DFT results

Calculations on F₂OS [P2₁/c] with r2SCAN+rVV10 yield a density of 2.40 g/cm³, an energy above competing phases of -36 meV/atom and a cohesive energy of 3.58 eV/atom.
With r²SCAN, we obtain for a (101) slab of LaRuSi₃ [I4mm] a surface energy of 1.51 J/m².